Simulation summary

1. bare TiN(100) versus amorphous SiO2 with 4.1 OH per nm², initial uptake of tricarbonyl(trimethylenemethane)ruthenium after the inhibitor butanethiol (100 Pa; a layer with a one-molecule gap in each cell wherever it stays), precursor at 10 Pa: transition-state theory on rev-vdW-DF2//r2SCAN+rVV10 (no better than guessing on published processes) (remark: this method missed its lab check on sticking probabilities; first steps on ideal surfaces, not a film's selectivity; one patch of a glass that a learned potential made; the limits are for a further step that takes 1 s or no time; the reference surface relaxed to a lower form; the slab has a lower form; this approach missed its lab check on selectivity; uptake on TiN(100) is rough) lower bound on log10 of the TiN(100):SiO2 uptake-rate ratio at 250 °C -22.7, lower bound on log10 of the TiN(100):SiO2 uptake-rate ratio at 350 °C -19.1, upper estimate of the log10 relative uptake rate, TiN (100) versus SiO2, at 250 °C -20.3, upper estimate of the log10 relative uptake rate, TiN (100) versus SiO2, at 350 °C -15.1